Simulation summary

Task: estimate the VASP (PBEsol, Makov-Payne) result for three-coordinated fluorine with a neighboring yttrium atom in a 2 nm HfO2 dielectric with a 1.17 nm SiO2 underlayer.
Answer: E_bind 0.518 eV, log₁₀ ΔV_GS(th) (mV) -0.871, log10 of the gate leakage J_leak in A cm⁻² -2.36 and log10 of the random telegraph noise in µV 1.82